DFT results

Crystal  Space group  System  measured  Theory  Remark  Result
Co3PtSi8  Pm-3m  -  -  PET-OMAD-S (machine-learned potential)  -  volume 13.3 Å³/atom
MgZnCdSe3  P1  -  -  r2SCAN meta-GGA  without LO-TO splitting  highest zone-center phonon 292 cm-1
Os2N  P63/mmc  -  -  PET-OMat-S (machine-learned potential)  -  volume 11.6 Å³/atom
YScPt  P4/nmm  -  -  HSE06 hybrid DFT  -  density of states within about 0.2 eV of the Fermi level 1.394 states/eV per atom
In5NP2As2  R3m  -2.4% biaxial strain parallel to (0001)  -  AM05  -  energy relative to the unstrained cell 11.55 meV/atom; mean in-plane stress, positive in tension -3.168 GPa
NiAuBi2  P-3m1  on the lattice of NiAuSn2  -  r2SCAN+rVV10  -  density of states within about 0.2 eV of the Fermi level 0.384 states/eV per atom
Be2Zn2SeS3  Cm  -  -  r2SCAN meta-GGA  -  static dielectric constant 8.1
potassium hexafluoroiodate  R-3  -  -  SevenNet-0 (machine-learned potential)  doubtful  bulk modulus 16 GPa
foordite tin niobate  -  -  -  DD-PBE0  -  calculated smallest direct gap 2.819 eV
HfTiZnGa  I-4m2  -  -  PET-MAD-S 1.6 (machine-learned potential)  -  elastic constant C44 92.34 GPa; Poisson's ratio (Hill average) 0.268; longitudinal speed of sound in a polycrystal 4.585 km/s; transverse speed of sound in a polycrystal 2.580 km/s; elastic Debye temperature 335.4 K
SrGeP  P4/nmm  -  -  HSE06 hybrid DFT  -  volume 26.2 Å³/atom
MgSc2B6  P6/mmm  -  -  HSE06 hybrid DFT  -  density of states within about 0.2 eV of the Fermi level 0.129 states/eV per atom; shear modulus (Hill average) 191.4 GPa; Young's modulus (Hill average) 427.4 GPa; elastic constant C11 517.7 GPa; elastic constant C12 55.77 GPa; elastic constant C13 34.42 GPa
CuAuSn  I4/mmm  +0.5% biaxial strain in the (001) plane  -  HSE06 hybrid DFT  -  density of states within about 0.2 eV of the Fermi level 0.247 states/eV per atom; energy relative to the unstrained cell 0.443 meV/atom; mean in-plane stress, positive in tension 0.801 GPa
YInSbAsO8  I-4m2  -  -  AM05  -  volume 13.6 Å³/atom
Pt2Se3S  P2/m  -  -  rev-vdW-DF2  -  density of states within about 0.4 eV of the Fermi level 0.181 states/eV per atom; energy of mixing from PtS2 and PtSe2 in the R-3m structure 4.329 meV/atom
LaHf2Zn  P4/mmm  -  -  DFT (PBEsol)  -  bulk modulus 79 GPa
VNi5  C2/m  +0.5% uniaxial strain along [001]  -  DFT (PBEsol)  without LO-TO splitting  highest zone-center phonon 284 cm-1
titanium nitride  -  +1.5% (001) biaxial strain, out-of-plane dimension fixed  unstrained TiN (rock-salt (B1), Fm-3m): band gap 0 eV (a metal, no gap)  DFT (PBEsol)  -  calculated band gap 0.00 eV
potassium hexahydridosilicate  P-3m1  -  -  RPA@r2SCAN  -  formation energy -0.21 eV/atom
MgBe2As2  P-3m1  -  -  PET-OMat-S (machine-learned potential)  -  formation energy -0.33 eV/atom
Na2BaSrAs2  P-4m2  -  -  HSE06 hybrid DFT  -  lowest optical phonon at the zone centre (negative if imaginary) 60.60 cm⁻¹
Eu2FeH6  Fm-3m  -0.5% biaxial strain parallel to (001)  -  MACE-MPA-0 (machine-learned potential)  -  energy relative to the unstrained cell 0.227 meV/atom; mean in-plane stress, positive in tension -0.690 GPa
Sr3OSe2  P-3m1  -  -  r2SCAN meta-GGA  -  lowest optical phonon at the zone centre (negative if imaginary) 72.13 cm⁻¹
Zn5S4Te  R3m  at 4.5 GPa  -  HSE06 hybrid DFT  -  calculated band gap 1.27 eV
Ba2Ga3Si  P6/mmm  -1% biaxial strain parallel to (11-20)  -  optPBE-vdW  -  density of states within about 0.4 eV of the Fermi level 0.493 states/eV per atom; energy relative to the unstrained cell 1.728 meV/atom; mean in-plane stress, positive in tension -0.971 GPa
Cs2PtF4Cl2  I4/mmm  -  -  r2SCAN+SOC  -  volume 23.0 Å³/atom
AlGaPN  I-4m2  -  -  r2SCAN+rVV10  -  density of states within about 0.4 eV of the Fermi level 0.280 states/eV per atom
LiS  P-1  on the lattice of LiSe  -  GLLB-SC  -  calculated smallest direct gap 3.673 eV
Ca4ZnAl  P4/mmm  -  -  SCAN  doubtful: it includes the strain energy of another functional's geometry  formation energy -0.17 eV/atom
yttrium(III) selenide  C2/m  -  Y2Se3 (Fddd): density 5.13 g/cm³  r2SCAN meta-GGA  -  lattice constant a 7.103 Å; lattice constant b 12.29 Å; lattice constant c 7.036 Å; density 4.759 g/cm³; mean distance to the nearest neighbour 2.845 Å; β of the conventional cell 109.5 °
TaMo4  R-3m  -  -  r2SCAN meta-GGA  -  calculated band gap 0.00 eV
FrRbAg2Te2  P-3m1  at 1.5 GPa  -  r2SCAN meta-GGA  -  lowest optical phonon at the zone centre (negative if imaginary) 40.86 cm⁻¹